Simulation summary

Ga2Al3N5 in R3m, neutral missing gallium atom (site 1 of 2), supercell of 40 atoms / N12 / net spin moment of the cell 3.001 μB / largest spin moment on one atom 0.542 μB
In4AlPAs4 (100) surface in I-4m2, film 4.2 angstroms in thickness / GGA-PBEsol / surface energy 0.52 J/m2
C8N4H24BrCl in P21 / r²SCAN / elastic Debye temperature 318.5 K
InAl2NAs2 (11-20) surface in P3m1, film 5.8 angstroms in thickness / HSE / ionization energy 5.62 eV